SrLaMgTaO$_6$ [Pc] by DFT-r2SCAN → frequency of the strongest IR mode 267 cm⁻¹, absolute infrared intensity of the most intense band 862 km/mol, total IR intensity 9454 km/mol, highest polar longitudinal optical phonon frequency 784 cm⁻¹
GAG [Ia$\bar{3}$d] by DFT-PBEsol → frequency of the strongest IR mode 672 cm⁻¹, absolute infrared intensity of the most intense band 2765 km/mol, total IR intensity 15380 km/mol, highest polar longitudinal optical phonon frequency 817 cm⁻¹
C$_4$H$_{10}$CdCl$_4$F$_6$N$_2$ [C2/c] by r2SCAN+rVV10 and r2SCAN → frequency of the strongest IR mode 3063 cm⁻¹, absolute infrared intensity of the most intense band 3129 km/mol, total IR intensity 12745 km/mol, highest polar longitudinal optical phonon frequency 3217 cm⁻¹
CaBiF6 [R-3] by r2SCAN and HSE06 → frequency of the strongest IR mode 383 cm⁻¹, absolute infrared intensity of the most intense band 1119 km/mol, total IR intensity 2270 km/mol, highest polar longitudinal optical phonon frequency 515 cm⁻¹